DFT results

Task: estimate the r2SCAN+rVV10 result for B2ONH (space group Pnma).
Answer: magnetic moment per atom 0.00 μB/atom

Task: estimate the r²SCAN result for VOsB4 (space group Pmma, orthorhombic).
Answer: magnetic moment per atom 0.00 μB/atom

Q: What does r²SCAN give for Sr3YAlNb4SiO14 (space group P2_1, monoclinic)?
A: The magnetic moment per atom is 0.00 μB/atom.

Task: estimate the r2SCANh result for CuZnGeO4 (space group P4_122, tetragonal).
Answer: magnetic moment per atom 0.00 μB/atom

Task: estimate the r²SCAN result for ThMnB2 (space group Pnma, orthorhombic).
Answer: magnetic moment per atom 0.00 μB/atom

Task: estimate the r²SCAN result for GaNb7O12 (space group P1).
Answer: magnetic moment per atom 0.00 μB/atom

Q: What does r2SCANh give for KNOF2 (space group Pnma, orthorhombic)?
A: The magnetic moment per atom is 0.00 μB/atom.

Q: What does GGA-PBEsol give for PdPtCdSn (space group Cmcm, orthorhombic)?
A: The magnetic moment per atom is 0.00 μB/atom.